Simulation summary

compound	case	functional	shortest Pt–P separation, defect charge +2 [Å]	shortest Pt–P separation, defect charge +1 [Å]
zinc-blende aluminium phosphide	$\mathrm{Pt_{i}}$	HSE06	2.17	2.32